Simulation summary

ordered Mg1.5Zn0.5SiO4 (R-3m, #166), ε_biax = +0.8% in the (0001) plane by HSE06@PBE → calculated bandgap 5.3 eV
TiSi3C4 (P-4m2, #115), uniaxially strained by -1.2% along [001] by PBEsol → E_strained − E_unstrained 1.312 meV/atom, σ_uniaxial (tensile > 0) -3.066 GPa
AuAsS (Pnma) by MACE-MPA-0 (machine-learned potential) (remark: doubtful: it relaxed to a cell whose proportions differ from the given one's by over 8%) → G_Hill 10.34 GPa, E_Hill 28.46 GPa, Poisson's ratio (Voigt–Reuss–Hill average) 0.377, isotropic aggregate V_P 2.749 km/s, S-wave velocity of the polycrystalline material 1.221 km/s, θ_D^el 141.7 K
Li5PS4Cl2 (Amm2, #38) by PBEsol → average electron effective mass 1.22 m_0
HfTiO4 (I-4m2), -0.75% biaxial strain in the (001) plane by PET-MAD-S 1.6 (machine-learned potential) → V/N 13 Å3/atom
MnPO4 (Cmcm, #63), ε_biax = +2% in the (001) plane by PBEsol → net magnetic moment μ 0.7 μ_B/atom
Mo2WN3 (C2/m, #12) by PBEsol → DOS within ~0.4 eV of E_F 0.453 states/eV per atom
BAs (F-43m, #216), constrained to the BP lattice by WC → calculated minimum direct energy gap 3.477 eV; vs expt.: unstrained BAs (F-43m): smallest direct gap 4.12 eV (298 K, ellipsometry)
OsMnSrO4 (I4mm, #107) by r2SCAN → net magnetic moment μ 0.8 μ_B/atom
ordered Mg0.5Cd0.5SnO2 (P4mm, #99) by r2SCAN+rVV10 → a-axis length 3.921 Å, lattice constant c 7.738 Å, density 6.115 g cm⁻³, mean nearest-neighbour distance 2.134 Å
t-HfO2, ε_biax = +2.25% in the (001) plane by PBE → E_strained − E_unstrained 19.15 meV/atom, average of the two in-plane principal stresses (tension taken as positive) 11.89 GPa
FePtB2 (I-4m2) by revPBE → net magnetic moment μ 0.2 μ_B/atom